Calculations on hexagonal HfMnC (P-62m) (biaxial ε_∥ = -2.4%, (0001) plane) with OFR2 yield an electronic DOS in a window of about ±0.2 eV centered on the Fermi energy of 0.585 states/eV per atom.

With optPBE-vdW, we obtain for Ni2Mo2Si3Ge (P4mm) an electronic DOS in a window of about ±0.2 eV centered on the Fermi energy of 0.759 states/eV per atom.